With PBE0-D3(BJ)/SMD//B3LYP-D4, we obtain for the reaction of the F⁻ anion with Ti(OH)3–OTi(OH)3 (model compound for TiO2) that cleaves the Ti–O linkage in water (6 additional explicit water molecules, 1 M etchant, pathway in which the metal first binds the incoming group) (remark: this method missed its lab check; includes the metal's uptake of water; the metal may hold too few waters; forms with a further bridge, which can be much lower, were left out) a complexation free energy at 25 °C (reactant complex minus separated reactants) of 10.4 kJ/mol, a free energy of the Ti–F bond-forming transition state TS1 relative to the isolated reactants at 25 °C of 11.2 kJ/mol, a Gibbs free energy of the intermediate (bond intact, new non-water ligand on the metal) relative to the separated reactants at 25 °C of -28.5 kJ/mol, a free energy of the second transition state (Ti–O bond breaking) relative to the isolated reactants at 25 °C of 23.2 kJ/mol and a ΔG of the product complex vs. separated reactants (25 °C) of 12.9 kJ/mol. Calculations on the aqueous cleavage of the Si-N bond of Si(OH)3-NHSiH3 (a cluster model of silicon nitride) by OH⁻ (no further explicit waters, etchant at 1 mol/L, associative path) with ωB97M-V/C-PCM//B3LYP-D4 (remark: this method missed its lab check; with so few waters the separated reactants lie too high, so the etchant seems too reactive) yield a complexation free energy at 25 °C (reactant complex minus separated reactants) of -70.1 kJ/mol, a free energy of the Si–O bond-forming transition state TS1 relative to the isolated reactants at 25 °C of -18.8 kJ/mol, a Gibbs energy of the addition intermediate at 25 °C measured from the isolated reactants of -61.3 kJ/mol, a ΔG(TS2, Si–N cleavage + H transfer) vs. separated reactants at 25 °C of -10.9 kJ/mol and a ΔG of the product complex vs. separated reactants (25 °C) of -72.5 kJ/mol. Calculations on Si–Si bond cleavage by water in the Si cluster model SiH2(SiH3)-SiH3 in the aqueous phase (no added explicit water, 1 mol L⁻¹ etchant, direct reaction path bypassing any adduct) with LC-ωPBE-D3(BJ)/SMD//B3LYP-D4 (remark: this method missed its lab check) yield a complexation free energy at 25 °C (reactant complex minus separated reactants) of 10.9 kJ/mol, a ΔG(TS) relative to separated reactants (Si–O formation, Si–Si scission, H transfer, 25 °C) of 193.2 kJ/mol and a ΔG of the product complex vs. separated reactants (25 °C) of -36.4 kJ/mol. With ωB97M-V/C-PCM//B3LYP-D4, we obtain for the reaction of the F⁻ anion with GeH2(SiH3)–SiH3 (model compound for SiGe) that cleaves the Ge–Si linkage in water (microsolvated by 2 additional H2O, c(etchant) = 1 mol/L, direct path without an adduct) (remark: this method missed its lab check) a complexation free energy at 25 °C (reactant complex minus separated reactants) of 42.0 kJ/mol, a Gibbs energy of the first transition state relative to the separated reactants (Ge-F forms, Ge-O forms and Ge-Si breaks, 25 °C) of 151.1 kJ/mol, a G(intermediate) − G(separated reactants) at 25 °C (bond broken, new group on the center) of 139.4 kJ/mol, a G(TS2) − G(separated reactants) for H transfer at 25 °C of 149.4 kJ/mol and a ΔG of the product complex vs. separated reactants (25 °C) of 42.5 kJ/mol. Calculations on the reaction of H3O⁺(aq) with the ZrO2 model cluster Zr(OH)F2-OZr(OH)3 that hydrolyzes the Zr–O bond (explicit solvation by 3 extra waters, 1 molar etchant, hydrolytic mechanism) with LC-ωPBE-D3(BJ)/SMD//B3LYP-D4 (remark: this method missed its lab check; includes the metal's uptake of water; the metal may hold too few waters; forms with a further bridge, which can be much lower, were left out) yield a complexation free energy at 25 °C (reactant complex minus separated reactants) of -113.3 kJ/mol, a ΔG‡ (Zr–O cleavage, 25 °C, vs. separated reactants) of -59.4 kJ/mol and a ΔG of the product complex vs. separated reactants (25 °C) of -84.8 kJ/mol. With ωB97M-V/C-PCM//B3LYP-D4, we obtain for the cleavage of the Si-N bond in Si(NH2)(OH)2-NHSiH3 (Si3N4 cluster model) by aqueous F⁻ in the presence of NH4⁺ (with 3 extra water molecules treated explicitly, 1 mol L⁻¹ preassembled etchant, via an associative pathway) (remark: this method missed its lab check) a complexation free energy at 25 °C (reactant complex minus separated reactants) of 26.4 kJ/mol, a free energy of the Si–F bond-forming transition state TS1 relative to the isolated reactants at 25 °C of 43.5 kJ/mol, a ΔG(INT1, adduct) at 25 °C relative to separated reactants of 21.6 kJ/mol, a G(TS2) − G(separated reactants) for H transfer at 25 °C of 44.7 kJ/mol, a free energy of intermediate 2 (an adduct) with respect to the isolated reactants at 25 °C of 13.3 kJ/mol and a Gibbs energy ΔG at 25 °C of transition state 3 (silicon–nitrogen bond cleavage accompanied by hydrogen transfer) referenced to infinitely separated reactants of 20.6 kJ/mol.